DFT results

Q: What does r2SCAN+rVV10 give for Zn3Al2Te6 in P1?
A: The magnetic moment per atom is 0.00 Bohr magnetons per atom.

Task: estimate the DFT-r2SCAN result for Hf$_3$MgO in Cmcm, #63.
Answer: magnetic moment per atom 0.00 Bohr magnetons per atom

Q: What does DFT-r2SCAN give for Ir$_2$SiZr in Cmcm, #63?
A: The magnetic moment per atom is 0.00 Bohr magnetons per atom.

Task: estimate the DFT-r2SCAN result for BeGe$_2$N$_4$Zn in Pc, #7.
Answer: magnetic moment per atom 0.00 Bohr magnetons per atom